amorphous indium zinc oxide with an atomic In:Zn ratio of 5:1, Zn atom (neighbours O at 1.98, 1.98, 2.00 and 2.04 Å; nearest metal In at 3.10 Å; 2.34 Å from the defect) at interstitial H (charge +1; as a hydroxyl; nearest metals Zn at 2.3 Å, Zn at 2.3 Å, In at 2.5 Å, In at 2.6 Å and In at 2.7 Å); HSE06 on r²SCAN geometries (remark: such values missed their lab check; a learned potential made the glass); zinc-67 quadrupolar coupling C_Q: -17.3 MHz; asymmetry parameter η of the electric field gradient tensor: 0.24
(10-10)-oriented AlN whose outermost Al atoms each carry one OH and whose outermost N atoms each carry one H, surface O atom (bonded to H and Al, and to Ti of the adsorbate; donating an H bond to O; level with the adsorbate-free surface's top heavy atom; one of 2 alike) beside intact adsorbed TiCl4, adsorbed at an areal density of 1.08/nm²; r²SCAN on r²SCAN+rVV10 geometries (remark: the surface is metastable, as it has a lower form); Bader effective charge of oxygen in the ground state: -1.47 e; Bader charge of O with the core hole (hole charge included): -0.90 e